{"formula": "bilayer of H-MoSTe (S-Mo-Te from the bottom) on MoSe2 in AbA AbA stacking", "case": "anion positions in capital letters, lowest plane first, strained to remove the lattice mismatch", "xc": "LDA", "remark": "not checked against measurements", "stacking energy relative to AbA BcB [meV per unit cell]": 89.66, "van der Waals gap (distance between facing atomic planes) [Å]": 3.682, "electrostatic potential difference (vacuum above minus vacuum below) [mV]": 1350.5}
{"formula": "amorphous phase of In-Ga-Zn-O with 3:1:2 cation stoichiometry", "case": "In atom (bonded to 6 O; 2.61 Å from the defect) at an O vacancy holding two H (charge +2; as one H on metal and a hydroxyl; the missing O was bonded to 1 In, 1 Ga and 2 Zn; nearest metals Zn at 1.7 Å, Ga at 2.0 Å, Zn at 2.1 Å, In at 3.0 Å and Ga at 3.4 Å)", "xc": "r²SCAN", "remark": "not checked against measurements; a learned potential made the glass; includes a lasting rearrangement of the glass; without the cell's charged background, about 0.2 eV higher per unit of positive charge; with the core hole its sign may differ", "initial-state In 1s core-level binding energy shift relative to the In average in the defect-free film [eV]": -0.07, "ΔE_B(In 1s, initial state) with respect to the same site in the defect-free cell [eV]": 0.16}